According to rev-vdW-DF2//r2SCAN+rVV10, SiH3(NEt2) adsorbed on bare monoclinic ZrO2(-111) (coverage 0.75 per nm², intact) (remark: not checked against measurements) has an adsorption energy (negative if bound) of -1.38 eV.
At the r2SCAN+rVV10 level, the reaction Si-O + H2S → Si-SH + H-O of one molecule with one Si-O bond in glassy HfSiO4 (at one 1.63 Å bond picked for a low transition state, with the attacked Si bonded to 4 O, and the leaving O to 1 Si and 1 Hf at an angle of 121° to the bond, in the product) (remark: a learned potential made the glass; other bonds change too) shows a distance from the attacked Si to the leaving O of 3.24 Å, a distance from the attacked Si to the molecule's S of 2.15 Å, a distance from the molecule's S to the transferred H of 3.74 Å and a distance from the leaving O to the transferred H of 0.97 Å.
According to r2SCAN+rVV10, a loss peak (mostly the symmetric C-H stretch of CH3 bonded to Al) in the infrared difference spectrum (after less before, reacting groups only, field normal to the surface, 20 cm-1 line width) of the step O-H* + O-AlMe2* → (O)2AlMe* + CH4 (earlier: AlMe3 monomer binds at O-H and loses Me as CH4) on amorphous InGaZnO4 with 6.9 OH per nm² (1.2 nm² cell) (remark: such values missed their lab check in r2SCAN+rVV10; one small patch, and a learned potential made the glass; noisy force constants; the product may have lower forms) has a harmonic wavenumber of 2985 cm-1.
At the DFT-PBEsol level, Ga randomly substituted for Rh in Rh [Fm-3m, #225] (12.0 per 100 lattice sites) shows a density of 12.2 g/cm³ and a volume change from the perfect crystal with as many sites (uncertain by 0.5 points or more) of 0.5 %.
According to DFT-HSE06, polar o-HfO2 co-doped with cation-site Y (6.25%) and anion-site H (3.12%) (stress-free, one quasi-random Hf30Y2O62H2 cell, single domain, axis 1 the long one and 3 along the polarization as counted from fluorite) (remark: not checked against measurements) has an elastic constant C11 of 364 GPa, an elastic constant C22 of 407 GPa, an elastic constant C33 of 402 GPa, an elastic constant C23 of 131 GPa, an elastic constant C13 of 104 GPa and an elastic constant C12 of 139 GPa.
At the DFT-r2SCAN level, diffusion of the Si self-interstitial along the coincidence interface of B20 CoSi(001) with N-terminated TiN(111) (matched at 6:15 surface cells, rotated by 0°, TiN strained by 1.5% and -2.4%) (remark: this method missed its lab check; an idealized interface; the defect's lowest form includes an antisite, and might come apart; the host has moments that may be an artifact; not relaxed in its magnetic state; r2SCAN probably overstates its magnetism; the interface was relaxed in a higher electronic state) shows a segregation energy from the same defect in bulk CoSi (negative if bound) of -5.97 eV.
According to HSE06 on r2SCAN geometries, ZnSe (F-43m) with Li on 3.12% of the Zn sites (6.9×10²⁰ cm⁻³) (periodic array of neutral dopants, at the undoped r2SCAN lattice, no spin-orbit coupling) (remark: not checked against measurements) has a Fermi level below the valence band edge (undoped host with as many holes in rigid bands) of 0.147 eV and a density of states at the Fermi level (undoped host with as many holes in rigid bands) of 7.1e+21 per eV per cm³.
At the rev-vdW-DF2 level, the band of the Ti-F stretch of F bonded to Ti (one mode per cell) on fluorinated rutile TiO2(110), with 5.2 terminal F and 5.2 bridging F per nm² (1.1 nm² cell) (remark: such values missed their lab check in r2SCAN+rVV10; one of several forms of this termination) shows a harmonic wavenumber of 744 cm-1.
According to rev-vdW-DF2 on r2SCAN+rVV10 geometries, the reaction Hf-O + H2S → Hf-SH + H-O of one molecule with one Hf-O bond in glassy HfO2 (lowest found in a search over such bonds) (remark: barely checked against measurements; a learned potential made the glass; probably about 0.2 eV too low, to judge by coupled cluster on molecules; the search is unsure in glasses with a metal; the molecule may have easier ways to react; the attacked bond doesn't fully break; a higher saddle may lie on the way) has a transition-state energy (relative to the free gas and the empty glass) of 1.37 eV.
According to PBEsol ΔSCF on r2SCAN+rVV10 geometries, an In atom (in CH3In; bonded to C, and to 2 Si of the surface) of reacted InMe3 (split into CH3In (on Si) and 2 × CH3 (on Si)) on clean Si(111) 2×2, adatom/rest-atom reconstructed (coverage 0.65 per nm²) (remark: its lab check passed, but had no case like this; the real surface's full reconstruction is left out; its calibration, in a metal, may not carry over; other products may be lower) has a core-level In 3d5/2 binding energy (from the vacuum level of the adsorbate-free surface, calibrated to one measured line) of 448.63 eV.
At the r2SCAN+rVV10 level, the reaction Si-O + HBr → Si-Br + H-O of one molecule with one Si-O bond in amorphous SiO2 with one OH group per six Si atoms (Si36O75H6 model) (at one 1.63 Å bond picked for a low transition state, with the attacked Si bonded to 4 O, and the leaving O to 2 Si at an angle of 136° to the bond, in the product) (remark: the glass is a bond-switching model) shows a distance from the attacked Si to the leaving O of 2.25 Å, a distance from the attacked Si to the molecule's Br of 2.25 Å, a distance from the molecule's Br to the transferred H of 2.33 Å and a distance from the leaving O to the transferred H of 0.97 Å.
According to PBEsol ΔSCF on r2SCAN geometries, the Al-O pair (Al(B)–O(N)) in hexagonal BN (at the measured lattice, charge +1, atom: Al with 3 N at 1.74 to 2.01 Å and 1 O at 1.79 Å, part of the defect) (remark: such values missed their lab check, which had only other elements) has a core-level Al 2p binding-energy shift (relative to Al on B's site at charge 0) of 2.01 eV.
At the r2SCAN+rVV10//rev-vdW-DF2 level, the reaction AlH(CH3)2* → AlH(CH3)* + CH3* on Al/Sc-terminated Al3Sc(111) precovered with 2.5 (MeCp) per nm² (2.03 nm² cell) (remark: the same calculation in rev-vdW-DF2 missed its lab check on clean surfaces' barriers; the surface itself rearranges; may include a further rebuilding of the surface; the clean surface's cell may differ in width) shows an energy of the transition state less that on the clean surface, both relative to the gas of 0.47 eV.
At the HSE06 on r2SCAN+rVV10 geometries level, a free-standing (111) slab of polar orthorhombic (Pca21) Hf0.5Zr0.5O2 with 2 cation layers (polar axis c, Hf and Zr in alternate planes, with 4 H2O taken up on each face and 1 × (H⁺ taken off on the positive face and H⁺ added on the negative face) per 45 Å² cell) (remark: not checked against measurements; some molecules are loosely bound and turn easily; sensitive to the arrangement of H; the k-mesh can miss a band edge) shows an electron affinity (from the bulk band edge, polarization's negative face) of 0.44 eV.
According to DFT-r2SCAN, a Pt atom occupying a Ta lattice site (Pt(Ta)) in tantalum nitride (Ta5N6) [P63/mcm, #193] (the lowest of the inequivalent sites) has a Bader charge of Pt of 0.04 e, a magnetic moment of Pt of 0 μB, a relaxation volume of 10.3 Å³ and a shortest Pt-N distance of 1.93 Å.
According to ωB97X-D3(BJ), SiClI(CH3)2 + HI → SiClI2CH3 + CH4 (gas-phase protonolysis) has a Si-I distance (new bond in the first product) of 2.41 Å, a Si-I Mayer bond order (new bond in the first product) of 1.19, a Hirshfeld charge on the Si in the first product of 0.27 e, a H-C distance (new bond in the second product) of 1.10 Å and a H-C Mayer bond order (new bond in the second product) of 1.00.
According to r2SCAN+rVV10, the short-circuited CoSi2/o-Hf0.5Zr0.5O2/CoSi2 heterostructure (polar Pca2_1 phase, Si-terminated electrodes, all layers (001)-oriented) (8 cation planes thick, ordered alloy, fluorite-type CoSi2 strained to fit the film, abrupt single-domain model, polarization counted from cubic fluorite, with 1 O added for each outermost cation at its top interface, polarized toward the top interface) (remark: not checked against measurements; the electrode is strained by up to 5.1%; an electrode reconstructed; includes any change in the interface's reconstruction) has an energy change from the stoichiometric interface (relative to O2 at 0 K, uncorrected) of -4.56 eV per O added.
At the DFT-r2SCAN level, erbium substituting for indium in bixbyite In2O3 [Ia-3, no. 206] (In position of site symmetry C2, defect charge +2) shows an on-site force constant of Er (softest direction) of 15.9 eV/Å², an on-site force constant of Er (intermediate direction) of 20.5 eV/Å² and an on-site force constant of Er (stiffest direction) of 25.6 eV/Å².
At the binary-encounter-Bethe (BEB) theory on G0W0 levels//ωB97X-D3(BJ) level, gaseous Sn(vinyl)4 (name: tetravinyltin) (remark: this method missed its lab check) shows a peak total electron-impact ionization cross section of 25.5 Å².
At the DFT-r2SCAN level, an In atom (with a share of the trapped electrons; neighbours O at 2.08, 2.12, 2.47 and 2.56 Å; nearest metal Zn at 2.54 Å; 1.86 Å from the defect) at an O vacancy holding one H (charge -1; as H on metal; the missing O was bonded to 1 In and 2 Zn; nearest metals Zn at 1.7 Å, In at 1.9 Å, Zn at 2.0 Å, Zn at 3.1 Å and Zn at 3.4 Å) in amorphous In-Zn-O with In:Zn = 1:1 (remark: a learned potential made the glass; it may ionize in a larger cell; metals trap two of the electrons, and in HSE06 such forms are almost never as stable as charge +1) shows a gain of s electrons in the atom's sphere (relative to the same atom without the defect) of 0.17.
At the harmonic transition-state theory on RPBE//rev-vdW-DF2 level, the reaction Al(N(CH3)2)3* → Al(N(CH3)2)2* + N(CH3)2* on Al-terminated θ-CuAl2(001) precovered with 1.1 iPr-amd per nm² (1.83 nm² cell, iPr-amd: N,N'-diisopropylacetamidinate) (remark: may be too fast, as any rise to the separated fragments isn't counted) shows a log10 of the reaction probability per collision from the gas (300 °C, if the layer doesn't block it) of -14.6.
At the ωB97M-V/SMD//B3LYP-D4 level, acid hydrolysis of the Ge–O bond in the GeO2 cluster model Ge(OGeH3)(OH)2-OGeH3 by aqueous H3O⁺ (3 further explicit waters, etchant at 1 mol/L, associative path) (remark: this method missed its lab check; in ωB97M-V/SMD it lies below a neighboring minimum, so is no barrier from that side; probably too high, as the hydronium must stay beside the bond) shows a Gibbs energy of the second transition state relative to the separated reactants (H transfer, 25 °C) of 42.5 kJ/mol.
According to HISS, a Cu atom occupying a Ga lattice site (Cu(Ga)) in CuAu-type In0.5Ga0.5As (net spin 1 μB at charge -1 and 0 μB at charge -2) has a mass-weighted displacement ΔQ between the charge states (-1/-2) of 2.21 amu^½ Å and a largest displacement of an atom between the charge states (-1/-2) of 0.07 Å.
At the DFT-HSE06 level, a Pd atom occupying a Si lattice site (Pd(Si)) in beta-Si3N4 [P63/m, #176] (charge -3, spin 1/2, about C1 symmetry, nucleus: Pd with 4 N at 2.01 to 2.26 Å and 1 Si at 2.41 Å, part of the defect and with the most spin) (remark: transition-metal guests' couplings missed their lab check; the orbital term is left out, and may be large) shows a principal ¹⁰⁵Pd hyperfine value (smallest in size) of -29.9 MHz, a principal ¹⁰⁵Pd hyperfine value (middle in size) of 39.5 MHz, a principal ¹⁰⁵Pd hyperfine value (largest in size) of -81.7 MHz and a core-polarization part of the isotropic ¹⁰⁵Pd hyperfine coupling of 18.8 MHz.
According to transition-state theory with Eckart tunneling on PW6B95-D3(BJ)//ωB97X-D3(BJ), BCl(OH)2 + H2O → B(OH)3 + HCl (gas-phase protonolysis) (remark: the same calculation in ωB97M-V missed its lab check on rates) has a log10 of the rate constant in cm³ molecule⁻¹ s⁻¹ (100 °C, high-pressure limit) of -20.5, a log10 of the rate constant in cm³ molecule⁻¹ s⁻¹ (200 °C, high-pressure limit) of -19.0, a log10 of the rate constant in cm³ molecule⁻¹ s⁻¹ (300 °C, high-pressure limit) of -17.9 and a log10 of the rate constant in cm³ molecule⁻¹ s⁻¹ (400 °C, high-pressure limit) of -17.1.
According to DFT-r2SCAN, vacancy-assisted Ti migration in OsAl intermetallic [Pm-3m, #221] (on Al's site, paired with a vacancy of Al) (remark: in the lowest pair an atom of Os has filled the Al vacancy and left its own site empty) has a Bader charge of Ti (in the lowest state) of 1.55 e, a magnetic moment of Ti (in the lowest state) of 0 μB, a relaxation volume (in the lowest state) of 1.6 Å³, a shortest Ti-Os distance (in the lowest state) of 2.60 Å and a shortest Ti-Al distance (in the lowest state) of 2.96 Å.
According to LAK on r2SCAN geometries, an O atom (bonded to 1 In, 1 Ga and 1 Zn; 3.70 Å from the defect) at an O vacancy with one H 2.6 Å away (charge -1; as H on metal; the missing O was bonded to 1 In and 2 Ga; the metals nearest to the vacant site are Ga at 1.4 Å, In at 1.9 Å, Ga at 2.1 Å, Zn at 3.1 Å and Ga at 3.4 Å) in amorphous InGaZnO_x (In/Ga/Zn molar ratio 1/4/1) (remark: such values missed their lab check; a learned potential made the glass; metals trap two of the electrons, and in HSE06 such forms are almost never as stable as charge +1) has a quadrupole coupling C_Q of ¹⁷O of 5.00 MHz.
According to DFT-HSE06, P21/c HfO2 co-doped with 3.12% Y on the cation sublattice and 1.56% F on the anion sublattice (stress-free, one quasi-random Hf31YO63F cell) (remark: not checked against measurements) has a calculated band gap (counting any defect levels) of 5.76 eV.
At the DFT-HSE06 level, interstitial C near the interface of Al2O3 on 4H-SiC(0001) (4.4 Å into the 4H-SiC from interface 1, the Si face, (0001), of 4H-SiC against Al2O3, bonded to 1 C + 2 Si at charge +2, bonded to 1 C + 3 Si at charge -2) (remark: one site in one model) shows a net spin moment (charge state +2) of 0.00 μB, a length of the C atom's shortest bond, to C (charge state +2) of 1.257 Å and an intrinsic atomic orbital (IAO) charge of the C atom (charge state +2) of -0.28 e.
At the r2SCAN on HSE06 geometries level, interstitial Ag (Ag(i)) in corundum (Al2O3) (charge +2, spin 1/2, about Ci symmetry, nucleus: O with 4 Al at 1.92 to 2.10 Å and 1 Ag at 2.07 Å, 2.07 Å from the atom with the most spin, mean of 4 alike) (remark: the sign means little, as η is near 1) shows a quadrupole coupling eQVzz/h of ¹⁷O of 2.68 MHz.
At the LAK on r2SCAN geometries level, an In atom (bonded to 6 O at 2.03 to 2.33 Å) in amorphous In-Ga-Zn oxide (In:Ga:Zn = 3:1:1) (defect-free, quenched sample 8) (remark: such values missed their lab check, which had only other elements; a learned potential made the glass) shows a quadrupole coupling C_Q of ¹¹⁵In of 154 MHz.
At the RPBE at r2SCAN's lattice level, the Si-vacancy pair (Si(C)–v(C)) in 4H-SiC (4H polytype, charge -1, C1 symmetry, local vibrational mode: the 2nd highest of 2, in a phonon gap) (remark: its lab check passed, but had no case like this) shows a harmonic wavenumber of 641 cm-1.